Calculated properties

Compound	Space group	System	Theory	Remark	Result
ordered Ga0.5Al0.5Sb	R3m, rhombohedral	-	r2SCAN	-	net spin moment 0.00 μB/atom
Sn3Ti2O10 (010) surface	Cmm2, orthorhombic	-	r2SCAN	-	E_surf 0.94 J m-2
Cd4CsP3 (001) surface	P4/mmm, tetragonal	-	r2SCAN+rVV10	may be polar	E_surf 0.65 J m-2
SnSr2O4 (010) surface	Cmce, orthorhombic	-	r2SCAN+rVV10	-	ionization potential 4.38 eV
V3H4	Fd-3m	-	r2SCAN	-	B0 145 GPa
HfSe2	P-3m1, trigonal	temperature: 600, bands: hse06, carriers: electrons, doping: 19	r2SCAN's bands fitted to HSE06's (with spin-orbit coupling)	-	Eg used (HSE06+SOC) 0.65 eV
AgCuHgGeTe4	I-4	temperature: 300	Boltzmann equation in the hybrid HSE06	-	orientationally averaged κph at T = 300 K from the BTE with HSE06 force constants 1.37 W/m·K; lattice contribution to the thermal conductivity at 300 K, minimized over direction (Boltzmann equation, HSE06 hybrid functional) 1.36 W/m·K; max-to-min anisotropy ratio of the phonon thermal conductivity at 300 K from HSE06 BTE calculations 1.03; HSE06 average phonon linewidth-to-frequency ratio at 300 K 4.2 %; proportion of κ_lat carried by interband phonon tunnelling at 300 K in HSE06 5.60 %
CuC2N3	Cmcm, orthorhombic	-	rev-vdW-DF2	-	average volume per atom 13.6 Å³ per atom
Al3ZnSc4 (0001) surface	R-3m, rhombohedral	-	r2SCAN	-	work function Φ 3.65 eV
NiY3Ge2 (201) surface	Pnma, orthorhombic	-	r2SCAN+rVV10	-	work function Φ 3.66 eV
Pd6Ca5Ge6	Im-3m, cubic	-	r2SCAN	-	net spin moment 0.00 μB/atom
Sn2AgTh (116) surface	I4/mmm, tetragonal	-	r2SCAN	-	work function Φ 3.80 eV